Simulation summary

dissociation step *CHCCHCC → *CHCCHC + *C on the (100) facet of Ir; RPBE//rev-vdW-DF2 (remark: not checked against measurements); reaction energy with each species adsorbed separately: -0.61 eV
loss of one Cl atom from adsorbed SiClI$_{3}$ to the Co/Si-terminated CoSi$_{2}$(110) surface, leaving SiI$_{3}$* and Cl*; optB88-vdW//rev-vdW-DF2 (remark: not checked against measurements); reaction energy with each species adsorbed separately: -1.05 eV